Calculated properties

intermetallic Sc₅ZrRh₆ (Cmmm, no. 65), (0 1 0) surface plane, 20.2 Å thick film / PET-OMAD-S (machine-learned potential) / γ_surf 1.55 J m⁻²
intermetallic Ca₂Pd₂Au₃ (C2/m, no. 12), (0 0 1) surface plane, 19.2 Å thick film / GGA-PBEsol / γ_surf 1.23 J m⁻²
Cd2HgS3 (Cmc21), (010) surface, 10.8 Å film / SevenNet-0+D3(BJ) (machine-learned potential) / γ_surf 0.45 J m⁻²
CaNi2P4 (Fddd), (100) surface, 6.4 Å film / GGA-PBEsol / γ_surf 0.97 J m⁻²
zinc-blende BePo (F-43m), (110) surface, 12.3 Å film / LAK (remark: doubtful: it includes the strain energy of another functional's geometry) / γ_surf 0.34 J m⁻²
intermetallic Zr₃PtNi₂Zn₃ (P-62m, no. 189), (10-10) surface plane, 12.0 Å thick film / SevenNet-0 (machine-learned potential) / γ_surf 1.67 J m⁻²
FrRbCu₂Te₂ (francium rubidium copper telluride) (Cm, no. 8), (0 1 0) surface plane, 6.5 Å thick film / PET-MAD-S 1.6 (machine-learned potential) / γ_surf 0.31 J m⁻²
ordered Ga₀.₅Al₀.₅As₀.₅Sb₀.₅ (R3m, no. 160), (11-20) surface plane, 4.2 Å thick film / GGA-PBEsol / γ_surf 0.51 J m⁻²
Mo2PtPd6 (C2/m), (001) surface, 11.6 Å film / TM (remark: doubtful: it includes the strain energy of another functional's geometry) / γ_surf 2.86 J m⁻²
intermetallic Mg₅Zr₄ (I4/mmm, no. 139), (1 0 1) surface plane, 7.6 Å thick film / HSE (remark: doubtful: it includes the strain energy of another functional's geometry) / γ_surf 1.44 J m⁻²
PbCd₂Se₃ (lead cadmium selenide) (C2/c, no. 15), (0 1 0) surface plane, 12.3 Å thick film / r²SCAN / γ_surf 0.31 J m⁻²
HfTiGe (hafnium titanium germanide) (I4/mmm, no. 139), (0 0 1) surface plane, 14.7 Å thick film / r²SCAN+SOC / γ_surf 1.87 J m⁻²
HfTiSi (hafnium titanium silicide) (Pnma, no. 62), (0 1 0) surface plane, 9.1 Å thick film / HSE (remark: doubtful: it includes the strain energy of another functional's geometry) / γ_surf 2.35 J m⁻²
La₄Cu₂O (lanthanum copper oxide) (I4/mmm, no. 139), (1 0 0) surface plane, 9.8 Å thick film / HSE (remark: doubtful: it includes the strain energy of another functional's geometry) / γ_surf 0.87 J m⁻²
La₅As₄Bi (R-3m, no. 166), (11-20) surface plane, 6.5 Å thick film / r²SCAN / γ_surf 1.20 J m⁻²
intermetallic TaRh₂ (Pnma, no. 62), (0 0 1) surface plane, 12.3 Å thick film / PET-OMAD-S (machine-learned potential) / γ_surf 2.47 J m⁻²
Zr2Pt2GaBi (I-42d), (110) surface, 6.7 Å film / HSE (remark: doubtful: it includes the strain energy of another functional's geometry) / γ_surf 1.71 J m⁻²
ZrCoSi (zirconium cobalt silicide) (Pnma, no. 62), (0 0 1) surface plane, 7.0 Å thick film / r²SCAN / γ_surf 2.67 J m⁻²
La2RhSn4 (Amm2), (110) surface, 4.8 Å film / HSE (remark: doubtful: it includes the strain energy of another functional's geometry) / γ_surf 0.92 J m⁻²
BaPd₂P₄ (barium palladium phosphide) (I4/mmm, no. 139), (1 0 0) surface plane, 3.4 Å thick film / GGA-PBEsol / γ_surf 0.89 J m⁻²
Hf₂As (hafnium arsenide) (P-62m, no. 189), (10-10) surface plane, 12.5 Å thick film / r²SCAN / γ_surf 1.45 J m⁻²
HfV₂O₆ (hafnium vanadium oxide) (C2/m, no. 12), (1 1 0) surface plane, 9.7 Å thick film / r²SCAN / γ_surf 0.99 J m⁻²
Mg4ZnSn3 (P4/mmm), (110) surface, 4.5 Å film / HSE (remark: doubtful: it includes the strain energy of another functional's geometry) / γ_surf 0.59 J m⁻²
PbSnTe₂ (lead tin telluride) (R3m, no. 160), (11-20) surface plane, 8.8 Å thick film / vdW-DF2 (remark: doubtful: it includes the strain energy of another functional's geometry) / γ_surf 0.28 J m⁻²
SrSn₂As₂ (strontium tin arsenide) (R-3m, no. 166), (11-20) surface plane, 8.4 Å thick film / HSE (remark: doubtful: it includes the strain energy of another functional's geometry) / γ_surf 0.53 J m⁻²
intermetallic KGa (Pnma, no. 62), (0 0 1) surface plane, 12.7 Å thick film / GGA-PBEsol / γ_surf 0.32 J m⁻²
ordered PbS₀.₄Se₀.₂Te₀.₄ (Imm2, no. 44), (0 1 0) surface plane, 12.4 Å thick film / r²SCAN / γ_surf 0.13 J m⁻²
hexagonal TiZnO₃, (10-11) surface plane, 4.2 Å thick film / r²SCAN / γ_surf 0.85 J m⁻²
ordered Hf₀.₅Zr₀.₅Sb₀.₅As₀.₅ (P-6m2, no. 187), (11-20) surface plane, 3.9 Å thick film / r²SCAN / γ_surf 1.02 J m⁻²
ZrNi₅B₂ (zirconium nickel boride) (Immm, no. 71), (0 1 0) surface plane, 15.2 Å thick film / HISS (remark: doubtful: it includes the strain energy of another functional's geometry) / γ_surf 2.44 J m⁻²
intermetallic SrZn₂In (R3m, no. 160), (11-20) surface plane, 4.4 Å thick film / GGA-PBEsol / γ_surf 0.78 J m⁻²
Al₂MoO₆ (aluminum molybdenum oxide) (P4₂/mnm, no. 136), (0 0 1) surface plane, 4.3 Å thick film / PET-MAD-S 1.6 (machine-learned potential) / γ_surf 1.97 J m⁻²